First-principles data

PBEsol run on hafnium titanium nitride (Hf2TiN) (No. 71), (010)-oriented surface, thickness t = 8.1 Å finished: WF = 3.48 eV
HSE03 run on Ta-Nb-Co compound Ta5Nb2Co6 (No. 166), (10-11)-oriented surface, thickness t = 8.4 Å finished: WF = 4.17 eV
r²SCAN run on zirconium carbide (Zr3C2) (No. 166), (11-20)-oriented surface, thickness t = 5.0 Å finished: WF = 3.07 eV
PBEsol+SOC run on Rh-Ni compound RhNi4 (No. 87), (110)-oriented surface, thickness t = 4.0 Å finished: WF = 4.59 eV
PBEsol run on (100)-oriented SrNi2Si2N surface (No. 139), thickness t = 5.7 Å finished: WF = 3.74 eV
r²SCAN+rVV10 run on TaMoS2Se2 (No. 26), freestanding sheet, layer count 2 (remark: doubtful) finished: WF = 5.91 eV
HSE06 run on calcium zinc aluminum silicide (CaZn2AlSi) (No. 44), (100)-oriented surface, thickness t = 12.0 Å finished: WF = 3.97 eV
HSE12 run on Y5CS5 (C2/m), (100) surface, 5.7 Å film finished: WF = 3.15 eV